Computed values

Formula & Case & Functional & Mean BEC of Zn perpendicular to c [e] & Average Born effective charge of Zn along the c axis [e] & Mean BEC of Cd perpendicular to c [e] & Average Born effective charge of Cd along the c axis [e] & Mean BEC of S perpendicular to c [e] & Average Born effective charge of S along the c axis [e] \\
\hline
wurtzite ZnS with Cd on 4.17% of the cation sites & stress-free, one quasi-random Zn46Cd2S48 cell & r²SCAN+rVV10 & 1.93 & 2.02 & 2.02 & 2.13 & -1.93 & -2.03 \\